compound, case, theory, remark, quadrupole coupling C_Q of ⁶⁷Zn [MHz], field-gradient asymmetry η
reduced-density amorphous InGaZnO₄ (ρ = 5.24 g cm⁻³), "Zn atom (bonded to 4 O; 3.68 Å from the defect) at interstitial H (charge -1; as H on metal; nearest metals In at 1.8 Å, In at 2.8 Å, Ga at 3.0 Å, Zn at 3.2 Å and In at 3.3 Å)", r2SCAN meta-GGA, such values missed their lab check; a learned potential made the glass; usually not the lowest form at this charge; includes a lasting rearrangement of the glass, -19.0, 0.63